DFT results

formula	method	remark	effective work function [eV]
La on amorphous HfSiO4	r2SCAN meta-GGA	a learned potential made the glass; this method failed a lab check: effective work function on HfO₂	3.731
a-HfO₂ covered by largely disordered PdZr	r2SCAN meta-GGA	a learned potential made the glass; this method failed its lab check	3.618
Hf3La on amorphous HfO2	r2SCAN meta-GGA	a learned potential made the glass; this method failed a lab check: effective work function on HfO₂	3.355
a-ZrO₂ covered by Nb₃Tl	r2SCAN meta-GGA	a learned potential made the glass; this method failed a lab check: effective work function on HfO₂	3.999
a-Al₂O₃ covered by crystalline W₃MoC₄, interfacial oxygen 4.5 nm⁻²	r2SCAN meta-GGA	a learned potential made the glass; this method failed its lab check	5.790
a-ZrO₂ covered by crystalline ZrC	r2SCAN meta-GGA	a learned potential made the glass; this method failed its lab check	4.650
crystalline AlMo on amorphous HfSiO4 with 7 O/nm² between them	r2SCAN meta-GGA	a learned potential made the glass; this method failed its lab check	4.138
a-Al₂O₃ covered by largely disordered Ta₃Ba, interfacial oxygen 2 nm⁻²	r2SCAN meta-GGA	a learned potential made the glass; this method failed its lab check	3.098